Calculated properties

Within r²SCAN+U, orthorhombic GdTiO3 is found to have an electron DOS effective mass of 1.9 m₀, a NC (300 K) of 6.7e+19 per cm³, an energy separation to the next conduction band of the same spin of 0.18 eV, a ΔE from CBM to opposite-spin CBM of 0.56 eV, an effective mass of holes of 8.4 m₀ and an effective hole mass for density of states calculations of 9.6 m₀. BaAg2ZnF6 (P21/c) was studied in r2SCAN meta-GGA, where its electron DOS effective mass equals 0.50 m₀, its NC (300 K) equals 8.8e+18 per cm³, its energy distance from the lowest conduction band to the next equals 2.03 eV, its effective mass of holes equals 7.7 m₀, its effective hole mass for density of states calculations equals 8.7 m₀ and its valence-band effective DOS at 300 K equals 6.4e+20 per cm³. CuScSnS4 (Imma) was studied in r2SCAN meta-GGA, where its electron DOS effective mass equals 0.19 m₀, its NC (300 K) equals 2.2e+18 per cm³, its energy distance from the lowest conduction band to the next equals 0.14 eV, its effective mass of holes equals 0.83 m₀, its effective hole mass for density of states calculations equals 1.3 m₀ and its valence-band effective DOS at 300 K equals 3.6e+19 per cm³. Within r²SCAN+rVV10, Ba2ScAlS5 (Cmc21) is found to have an electron DOS effective mass of 0.70 m₀, a NC (300 K) of 1.5e+19 per cm³, an energy distance from the lowest conduction band to the next of 0.42 eV, an effective mass of holes of 2.4 m₀, an effective hole mass for density of states calculations of 3.5 m₀ and a valence-band effective DOS at 300 K of 1.6e+20 per cm³.